Task: estimate the r²SCAN result for monoclinic AlCu2GaS2Se2 in C2.
Answer: position of the strongest Raman peak 229 cm-1, area percentage of the strongest Raman peak 29, Raman scattering efficiency of the most intense mode 2300 ×10⁻⁹ per cm per sr, combined scattering efficiency of all Raman-active modes 7900 ×10⁻⁹ per cm per sr and orientationally averaged clamped-ion permittivity 7.32

Task: estimate the r²SCAN result for hexagonal Ge3O9RbTa in P-6c2.
Answer: position of the strongest Raman peak 461 cm-1, area percentage of the strongest Raman peak 27, Raman scattering efficiency of the most intense mode 89 ×10⁻⁹ per cm per sr, combined scattering efficiency of all Raman-active modes 330 ×10⁻⁹ per cm per sr and orientationally averaged clamped-ion permittivity 3.02

Q: What does r2SCAN+rVV10 and r2SCAN give for triclinic InPSSe3 in P1?
A: The average LO phonon energy is 22 meV.

Task: estimate the r²SCAN result for hexagonal AcHS in P63/mmc.
Answer: rms displacement of Ac along c at 298 K 0.082 angstrom, square root of the mean-square displacement (MSD) of Ac along an axis normal to c at 298 K 0.069 angstrom, rms displacement of H along c at 298 K 0.183 angstrom, square root of the mean-square displacement (MSD) of H along an axis normal to c at 298 K 0.136 angstrom, rms displacement of S along c at 298 K 0.082 angstrom and square root of the mean-square displacement (MSD) of S along an axis normal to c at 298 K 0.090 angstrom

Task: estimate the r²SCAN result for BaH2SiP4O14 in P-1.
Answer: ν of the strongest IR band 2732 cm-1, intensity of the strongest IR band 7505 km/mol, summed IR intensity ΣI_IR 23398 km/mol and frequency of the highest polar LO mode 2837 cm-1

Task: estimate the r²SCAN result for monoclinic O5TeZn2 in C2/c.
Answer: specific heat cv at 298 K 0.448 J g⁻¹ K⁻¹

Task: estimate the r²SCAN result for Cd3BeS4 in I-42m.
Answer: electronic part of the relative permittivity (εel) 5.43, vibrational part of the static dielectric constant 3.64, n 2.33, birefringence 0.021, R (below Eg) 0.159 and electronic dipole polarizability 25.1 Å³ per formula unit

Task: estimate the r2SCAN+rVV10 result for rhombohedral AgIn4SbSe8 in R3m.
Answer: vibrational contribution to the free energy at 50 K 21 meV per atom, vibrational contribution to the free energy at 100 K 15 meV per atom, vibrational contribution to the free energy at 200 K -12 meV per atom, vibrational contribution to the free energy at 298 K -51 meV per atom, vibrational contribution to the free energy at 600 K -213 meV per atom and vibrational contribution to the free energy at 1000 K -488 meV per atom